Simulation summary

Crystal  Symmetry  Functional  Valence spin splitting [meV]  Valence spin splitting coefficient α [eV Å]  Conduction spin splitting [meV]  Conduction spin splitting coefficient α [eV Å]
K2B10O14(OH)4·H2O  P-1  r2SCAN with spin–orbit coupling  0.00  0.00  0.00  0.00
KYZnSe3  Cmcm  r2SCAN with spin–orbit coupling  0.00  0.00  0.00  0.00